missing O atom near the interface of a SiO₂ film on GaN(11̄00), 0.7 Å deep in the a-SiO₂ layer measured from interface 2, bonded to 1 Ga and 1 Si; DFT-r2SCAN (remark: one site in one model; a metastable level in HSE06; not converged with the cell's size; the same calculation in HSE06 missed its lab check); energy of the +2/+1 transition level relative to the valence-band edge of GaN 1.23 eV; energy of the +1/0 transition level relative to the valence-band edge of GaN 0.61 eV
a Ga dangling bond (backed by three N) near the interface of Al2SiO5 on GaN(0001), 0.8 Å into the GaN from interface 1, the Ga face, (0001), of GaN against Al2SiO5; HISS (remark: one site in one model; the same calculation in HSE06 failed its lab check on Si and SiC); energy of the +1/0 transition level relative to the valence-band edge of GaN 3.40 eV
missing O atom near the interface of an Al₂O₃ film on GaN(0001), GaN(0001̄)/a-Al₂O₃, N face, interface 2, 3.2 Å into a-Al₂O₃, site coordinated by 3 Al; TASK (remark: one site in one model; the glass itself may hold the carrier; the same calculation in HSE06 missed its lab check); energy of the +1/0 transition level relative to the valence-band edge of GaN 2.94 eV
V_Ga close to the coherent Al₀.₅Ga₀.₅N/GaN(0001) heterointerface, Al₀.₅Ga₀.₅N strained to GaN, 6.0 Å from interface 2 into the Al₀.₅Ga₀.₅N facing the N-polar (0001̄) face of GaN, bonded to 4 N; TASK (remark: one site in one model; one charge is only metastable; the defect moves or rebonds away from this site; includes a wider rearrangement of the stack; not converged with the cell's size; the same calculation in HSE06 missed its lab check); energy of the +4/+3 transition level relative to the valence-band edge of GaN -0.77 eV
interstitial H near the interface of Si3N4 on the polar faces of GaN, 5.4 Å into the GaN from interface 2, the N face, (000-1), of GaN against Si3N4, bonded to 1 Ga + 1 N at charge +1, bonded to 3 Ga at charge -1; DFT-r2SCAN (remark: one site in one model; the same calculation in HSE06 missed its lab check); energy of the +1/-1 transition level relative to the valence-band edge of GaN 2.16 eV
near-interface V_N in a pseudomorphic Al₀.₂₅Ga₀.₇₅N/GaN(0001) heterostructure, d = 1.6 Å from interface 1 into GaN, (0001) Ga-face of GaN abutting Al₀.₂₅Ga₀.₇₅N, NN: 4 Ga; TASK (remark: one site in one model; the same calculation in HSE06 missed its lab check); energy of the +1/0 transition level relative to the valence-band edge of GaN 2.66 eV; energy of the 0/-1 transition level relative to the valence-band edge of GaN 2.71 eV